a (11$\bar{2}$0)-oriented InAlGaN$_{3}$ surface [P3m1] (4.6-Å-thick slab) was studied in PBEsol, where its surface energy per unit area equals 2.17 J/m². a (0001)-oriented hcp La surface (11.9-Å-thick slab) was studied in PBEsol, where its surface energy per unit area equals 0.81 J/m².